Al/Si junction, Al(001) on Si(001), with substitutional N on the Si site at the interface, 2D concentration of 1.69×10¹⁴ atoms per cm² by HSE06 hybrid DFT (remark: another sort of site lies lower; a lone dopant may differ; an idealized interface; the same calculation in r2SCAN failed its lab check) => ΦBn 0.60 eV, barrier height for hole injection from the contact 0.55 eV
I-42d MgGeP2(110) on I-42d AgGaS2(110) by r2SCAN+rVV10 (remark: not checked against measurements) => valence band lineup (MgGeP2 measured from AgGaS2) 0.22 eV, conduction band lineup (MgGeP2 measured from AgGaS2) 0.33 eV
tetragonal NdOCl(001) on a cubic Ca4Al6O13(100) substrate by r2SCAN+rVV10 => interface separation energy 0.58 J/m², shortest nearest-neighbor distance across the interface 2.35 angstrom, interface dipole Δ 0.88 eV
cubic ZrN(100) on a tetragonal Cu2HgGeS4(110) substrate by r2SCAN+rVV10 => shortest nearest-neighbor distance across the interface 2.00 angstrom, interface dipole Δ -3.36 eV
trigonal PbSb2O6(10-12)/hexagonal GaN(11-20) junction by r2SCAN+rVV10 with HSE06 band edges => valence band lineup (PbSb2O6 measured from GaN) -1.31 eV, conduction band lineup (PbSb2O6 measured from GaN) -1.30 eV
orthorhombic BeAl2O4(100)/hexagonal MoS2(0001) junction by r2SCAN+rVV10 with HSE06 band edges => valence band lineup (BeAl2O4 measured from MoS2) -0.82 eV, conduction band lineup (BeAl2O4 measured from MoS2) 6.14 eV
amorphous Hf0.7Sn0.3O2 on 4H-SiC by dielectric-dependent PBE0 (remark: a learned potential made the glass) => theoretical forbidden gap width of the dielectric 4.969 eV
AlN(11−20) (wurtzite structure) with a Pt(001) overlayer by r2SCAN+rVV10 with HSE06 band edges => electron Schottky barrier 3.35 eV [observed: Pt on AlN: Schottky barrier for electrons 0.9 eV (film, 293 K, apparent barrier, ideality factor 5.5, Si-doped n-type, 2 nm GaN cap, forward I-V)]
amorphous Zr0.7Al0.3O1.85 on 4H-SiC by r2SCAN with hybrid band edges (remark: a learned potential made the glass; this method failed a lab check: barrier for electrons) => conduction-band offset ΔEc (Zr0.7Al0.3O1.85 relative to 4H-SiC) 0.683 eV
cubic Ba2MgWO6(100)/tetragonal ZrO2(001) junction by r2SCAN+rVV10 with HSE06 band edges => valence band lineup (Ba2MgWO6 measured from ZrO2) 0.75 eV, conduction band lineup (Ba2MgWO6 measured from ZrO2) -0.65 eV
In0.125Al0.3125Ga0.5625N/GaN heterojunction on a (0001) GaN substrate by HSE06 + SOC => conduction band lineup (GaN measured from In0.125Al0.3125Ga0.5625N) -0.007 eV, theoretical bandgap of In0.125Al0.3125Ga0.5625N 3.241 eV, theoretical bandgap of GaN 3.223 eV
PtTe2 on AlN(000-1) by r2SCAN with HSE06 band edges (remark: this method failed its lab check) => electron Schottky barrier 3.02 eV, hole Schottky barrier 2.59 eV